Simulation summary

ordered SrTe$_{0.25}$S$_{0.75}$ (space group R$\bar{3}$m)
functional: r²SCAN with spin–orbit coupling
spin-splitting energy ΔE (VB): 0.00 meV
k-linear spin-splitting coefficient of the valence band: 0.00 eV Å
conduction band spin-splitting energy: 0.00 meV
spin-splitting coefficient α$_{CB}$: 0.00 eV Å

CrGeO$_{6}$Sn (space group P4$_{2}$nm)
functional: r²SCAN+U shifted to the HSE06 gap
computed offset of the absorption onset above the band gap: 0.05 eV
optical absorption edge at 10 μm⁻¹ (direct transitions only): 2.35 eV
direct optical absorption coefficient α at λ = 589 nm: 1.6 per μm
η$_{max}$ of an ideal 0.5 μm thick solar cell (direct transitions only): 20.6 %